Within r2SCAN+rVV10, a B atom (in C2H6B; bonded to 2 C, and to 3 Ir of the surface) of reacted BMe3 (split into C2H6B (on Ir) and CH3 (on Ir)) on bare Ir(111) (coverage 0.98 per nm²) (remark: other products may be lower) is found to have a smallest bond length d(B–C) of 1.60 Å, a maximum bond distance r_max(B–C) of 1.63 Å, a shortest B–Ir bond length to the surface of 2.17 Å, a largest B(adsorbate)–Ir(surface) bond distance of 2.53 Å and a height above the topmost non-hydrogen atom of the adsorbate-free surface of 1.8 Å.